First-principles data

crystal, space group, functional, remark, energy of formation [eV/atom]
AlGaNi₂, "Fm3̄m, no. 225", rSCAN, -, -0.52
AlCu₅, "F4̄3m, no. 216", DFT-HSE06, -, 0.03
AgAu₂CuIn₂, "P4̄m2, no. 115", optB88-vdW, doubtful: it includes the strain energy of another functional's geometry, -0.03
ZnPt5, C2/m, r²SCAN+SOC, doubtful: it includes the strain energy of another functional's geometry, -0.20
NbRu₃Si₂, "P4/mmm, no. 123", DFT (LDA), doubtful: it includes the strain energy of another functional's geometry, -0.57
YSO, Cmce, DFT-r2SCAN, -, -2.92
Ru₃W, "Pm3̄m, no. 221", DFT-r2SCAN, -, -0.02
Cs2NaAsBr6, Fm-3m, DFT-PBEsol, -, -1.39
O₆SbTeTl, "P312, no. 149", DFT (LDA), -, -1.35
MgCd3Hg2Te6, P3m1, DFT (LDA), -, -0.36
AlNi₆Si, "P4/mmm, no. 123", DFT-HSE06, doubtful, -0.46
Al₂C₄Nb₃Ti₃, "P3̄m1, no. 164", TM, -, -0.76
CuMo, "P6₃/mmc, no. 194", DFT-PBEsol, -, 1.04
MgY2SnN4, I-42m, WC, doubtful: it includes the strain energy of another functional's geometry, -0.92
AgLiTe, "P6̄m2, no. 187", vdW-DF3-opt2, -, -0.33
Br₃Hg₃N, "Pm, no. 6", DFT-HSE06, -, -0.07